First-principles data

| compound | symmetry | theory | result |
|---|---|---|---|
| rhombohedral MgCaP<sub>2</sub>Se<sub>6</sub> | R3, No. 146 | r2SCAN+rVV10 | bulk modulus K 25 GPa |
| cubic terbium monosulfide | Fm-3m, No. 225 | DFT-r2SCAN | electronic DOS at the Fermi energy 0.42 per eV per atom |
| rhombohedral Al<sub>2</sub>Pt<sub>7</sub>Ba<sub>3</sub> | R-3m, No. 166 | DFT-r2SCAN | real permittivity ε′ at 633 nm -2.7; dielectric loss factor ε″ at 633 nm wavelength 19 |
| monoclinic C<sub>12</sub>H<sub>8</sub>Ca<sub>2</sub>O<sub>6</sub> | P2<sub>1</sub>/c, No. 14 | r2SCAN+rVV10 | effective electron mass at 2° to the ab-plane normal 2.5 m0; effective mass of electrons at an angle of 2° to the crystallographic a axis 20 m0 |
| monoclinic AgMg<sub>3</sub>C<sub>4</sub>O<sub>12</sub> | C2, No. 5 | DFT-r2SCAN | total magnetic moment per atom 0.00 Bohr magnetons per atom |
| orthorhombic Ba<sub>3</sub>P<sub>3</sub>O<sub>10</sub>Br | P2<sub>1</sub>2<sub>1</sub>2<sub>1</sub>, No. 19 | DFT-r2SCAN | Br 4p orbital occupancy per atom 5.8; Br 4p-band center vs. VBM (occupied states) -0.46 eV |
| rhombohedral Sn<sub>2</sub>Au<sub>15</sub>La<sub>2</sub> | R-3m, No. 166 | DFT-r2SCAN | La 5d partial density of states at the Fermi level per eV per La atom 1.04; La 4f partial density of states at the Fermi level per eV per La atom 0.10; Au 5d partial density of states at the Fermi level per eV per Au atom 0.12; Sn 5s partial density of states at the Fermi level per eV per Sn atom 0.043; Sn 5p partial density of states at the Fermi level per eV per Sn atom 0.47 |
| rhombohedral Pt<sub>3</sub>Zr<sub>2</sub>Mg<sub>2</sub> | R3m, No. 160 | DFT-r2SCAN | abs. cross section per particle volume (small sphere in water, 400–700 nm) 18 μm²/μm³; abs. cross section per particle volume (small sphere in water, 700–1350 nm) 4.1 μm²/μm³ |